{"formula": "ZrMoAl6", "sg": "P4/mmm", "xc": "r2SCAN", "E_f [eV per atom]": -0.41}
{"formula": "monoclinic Al1 Rb1 S3", "sg": "Cc", "xc": "r2SCAN", "E_f [eV per atom]": -1.18}
{"formula": "rhombohedral Bi2 Pb1 Te4", "sg": "R-3m", "xc": "HSE06+D3", "E_f [eV per atom]": -0.31, "observed": "formation enthalpy = -168.5 kJ/mol (298 K)"}
{"formula": "orthorhombic Ag1 Ga1 S3 Zn1", "sg": "C222", "xc": "r2SCAN", "E_f [eV per atom]": -0.72}
{"formula": "tetragonal Co1 K1 O2", "sg": "P4/nmm", "xc": "r2SCAN", "E_f [eV per atom]": -1.47}
{"formula": "Ba2CuUO6", "sg": "I4/m", "xc": "r2SCAN", "E_f [eV per atom]": -2.83}
{"formula": "C15 CaNi2", "sg": "Fd-3m", "xc": "r2SCAN", "E_f [eV per atom]": -0.12}
{"formula": "AuCu3-type ScIn3", "sg": "Pm-3m", "xc": "r2SCAN", "E_f [eV per atom]": -0.40}
{"formula": "triclinic Cu2 Se1 Te2", "sg": "P-1", "xc": "r2SCAN", "E_f [eV per atom]": -0.01}
{"formula": "hexagonal Ni12 P7 Y2", "sg": "P-6", "xc": "r2SCAN", "E_f [eV per atom]": -0.80}
{"formula": "tetragonal Ga1 Li1 Se4 Zn2", "sg": "I-42m", "xc": "r2SCAN", "E_f [eV per atom]": -0.95}
{"formula": "trigonal P2 Yb1 Zn2", "sg": "P-3m1", "xc": "r2SCAN", "E_f [eV per atom]": -0.86}
{"formula": "rhombohedral Bi6 O12 Pb1", "sg": "R-3", "xc": "r2SCAN+rVV10", "E_f [eV per atom]": -1.17}
{"formula": "orthorhombic Mg2 O3 Sr1", "sg": "Immm", "xc": "r2SCAN", "E_f [eV per atom]": -2.90}
{"formula": "orthorhombic Sb4 Se3", "sg": "Pnma", "xc": "HSE06+D3", "E_f [eV per atom]": -0.08}
{"formula": "orthorhombic Ag2 S1 Sn1 Te2", "sg": "Cmc2_1", "xc": "r2SCAN", "E_f [eV per atom]": -0.19}
{"formula": "monoclinic Mn1 O3 Rb3", "sg": "P2_1/c", "xc": "r2SCAN", "E_f [eV per atom]": -1.66}
{"formula": "half-Heusler YNiSb", "xc": "r2SCAN+rVV10", "E_f [eV per atom]": -1.00}
{"formula": "Ni14AlSi", "sg": "P4/mmm", "xc": "r2SCAN", "E_f [eV per atom]": -0.18}
{"formula": "triclinic Re1 Te2", "sg": "P-1", "xc": "r2SCAN+rVV10", "E_f [eV per atom]": -0.10}
{"formula": "tetragonal S1 Sb4 Sc5", "sg": "I4/mmm", "xc": "r2SCAN+rVV10", "E_f [eV per atom]": -1.28}
{"formula": "Y3MnCo8", "sg": "R3m", "xc": "r2SCAN", "E_f [eV per atom]": -0.10}
{"formula": "NiAs-type PtBi", "xc": "r2SCAN", "E_f [eV per atom]": -0.28}
{"formula": "orthorhombic Ag2 Cd1 Li1", "sg": "Pmmn", "xc": "r2SCAN", "E_f [eV per atom]": -0.17}